InGaZnO4 in the amorphous phase, O atom (neighbours Ga at 1.93 Å (which has 4 O), Zn at 2.04 Å (4 O), In at 2.07 Å (5 O), In at 2.45 Å (3 O); 3.47 Å from the defect) at an O vacancy holding one H (charge -1; as H on metal; the missing O was bonded to 1 Ga and 2 Zn; nearest metals Ga at 1.8 Å, Zn at 2.1 Å, In at 2.5 Å, Zn at 3.0 Å and Zn at 3.4 Å) / HSE06 on r2SCAN geometries (remark: such values missed their lab check; a learned potential made the glass; metals trap two of the electrons, and in HSE06 such forms are almost never as stable as charge +1; includes a lasting rearrangement of the glass) / ¹⁷O quadrupolar coupling constant C_Q -2.30 MHz / quadrupole asymmetry parameter η 0.68
amorphous mixed oxide of indium, gallium and zinc in the atomic proportions 10:1:1, O atom (bonded to 4 In; to 3 In without the defect; 3.89 Å from the defect) at an O vacancy holding two H (charge 0; as two H on metals; the missing O was bonded to 3 In and 1 Zn; nearest metals In at 2.1 Å, In at 2.2 Å, Zn at 2.3 Å, In at 3.1 Å and In at 3.2 Å) / r2SCAN (remark: such values missed their lab check; a learned potential made the glass) / ¹⁷O quadrupolar coupling constant C_Q 3.68 MHz / quadrupole asymmetry parameter η 0.59
amorphous mixed oxide of indium, gallium and zinc in the atomic proportions 3:1:2, O atom (bonded to 3 In and 1 Zn at 2.08 to 2.26 Å), sample 3, generated by quenching, no defect introduced / HSE06 on r2SCAN geometries (remark: such values missed their lab check; a learned potential made the glass) / ¹⁷O quadrupolar coupling constant C_Q -2.86 MHz
amorphous mixed oxide of indium, gallium and zinc in the atomic proportions 1:3:2, O atom (bonded to 2 In and 1 Ga; 3.89 Å from the defect) at an O vacancy (charge 0; the missing O was bonded to 1 In and 2 Ga; nearest metals Ga at 1.5 Å, Ga at 1.6 Å, In at 2.7 Å, Zn at 3.3 Å and In at 3.5 Å) / r2SCAN (remark: such values missed their lab check; a learned potential made the glass) / ¹⁷O quadrupolar coupling constant C_Q 5.68 MHz / quadrupole asymmetry parameter η 0.31
indium gallium oxide (amorphous, 2 In per 1 Ga), O atom (bonded to 4 In; 3.06 Å from the defect) at interstitial H (charge -1; as a hydroxyl; nearest metals In at 2.4 Å, In at 2.6 Å, In at 2.7 Å, In at 2.8 Å and Ga at 3.1 Å) / LAK on r2SCAN geometries (remark: such values missed their lab check; a learned potential made the glass; metals trap two of the electrons, and in HSE06 such forms are almost never as stable as charge +1) / ¹⁷O quadrupolar coupling constant C_Q -2.34 MHz
indium zinc oxide (amorphous, 1 In per 3 Zn), O atom (bonded to 4 Zn; 2.84 Å from the defect) at an O vacancy holding two H (charge 0; as two H on metals; the missing O was bonded to 1 In and 3 Zn; nearest metals Zn at 1.9 Å, Zn at 2.1 Å, Zn at 2.2 Å, In at 2.3 Å and Zn at 3.0 Å) / HSE06 on r2SCAN geometries (remark: such values missed their lab check; a learned potential made the glass) / ¹⁷O quadrupolar coupling constant C_Q 2.25 MHz
gallium zinc oxide (amorphous, 1 Ga per 5 Zn), O atom (bonded to 4 Zn; 3.94 Å from the defect) at interstitial H (charge -1; as H on metal; nearest metals Zn at 1.6 Å, Zn at 1.7 Å, Zn at 3.2 Å, Zn at 3.2 Å and Zn at 3.2 Å) / r2SCAN (remark: such values missed their lab check; a learned potential made the glass; usually not the lowest form at this charge) / ¹⁷O quadrupolar coupling constant C_Q 2.77 MHz / quadrupole asymmetry parameter η 0.46
amorphous In-Ga-Zn oxide (In:Ga:Zn = 1:1:4), O atom (neighbours Zn at 1.91 Å (which has 4 O), Zn at 1.98 Å (4 O), Zn at 1.99 Å (4 O); 3.39 Å from the defect) at an O vacancy holding one H (charge -1; as H on metal; the missing O was bonded to 1 In and 2 Zn; nearest metals Zn at 1.9 Å, Zn at 1.9 Å, In at 2.5 Å, Zn at 3.0 Å and Ga at 3.1 Å) / HSE06 on r2SCAN geometries (remark: such values missed their lab check; a learned potential made the glass; metals trap two of the electrons, and in HSE06 such forms are almost never as stable as charge +1; includes a lasting rearrangement of the glass) / ¹⁷O quadrupolar coupling constant C_Q 3.90 MHz / quadrupole asymmetry parameter η 0.50
indium zinc oxide (amorphous, 1 In per 1 Zn), O atom (bonded to 2 In and 2 Zn; 3.41 Å from the defect) at an O vacancy (charge +2; the missing O was bonded to 1 In and 3 Zn; nearest metals Zn at 2.0 Å, Zn at 2.2 Å, Zn at 2.5 Å, In at 2.6 Å and Zn at 3.4 Å) / HSE06 on r2SCAN geometries (remark: such values missed their lab check; a learned potential made the glass) / ¹⁷O quadrupolar coupling constant C_Q 2.61 MHz
amorphous mixed oxide of indium, gallium and zinc in the atomic proportions 3:1:1, O atom (bonded to 2 In and 2 Zn at 2.01 to 2.25 Å), sample 4, generated by quenching, no defect introduced / r2SCAN with semicore states (remark: such values missed their lab check; a learned potential made the glass) / ¹⁷O quadrupolar coupling constant C_Q 3.93 MHz
amorphous mixed oxide of indium, gallium and zinc in the atomic proportions 2:1:2, O atom (bonded to 3 In and 1 Zn; to 3 In without the defect; 2.36 Å from the defect) at an O vacancy (charge +2; the missing O was bonded to 2 In, 1 Ga and 1 Zn; nearest metals Zn at 1.9 Å, Ga at 2.0 Å, In at 2.4 Å, In at 2.6 Å and Ga at 3.3 Å) / HSE06 on r2SCAN geometries (remark: such values missed their lab check; a learned potential made the glass) / ¹⁷O quadrupolar coupling constant C_Q 2.75 MHz
amorphous Ga2O3, O atom (bonded to 3 Ga at 1.88 to 1.92 Å) (the lower in coupling of 2 such), defect-free, quenched sample 2 / r2SCAN with semicore states (remark: such values missed their lab check; a learned potential made the glass) / ¹⁷O quadrupolar coupling constant C_Q 5.26 MHz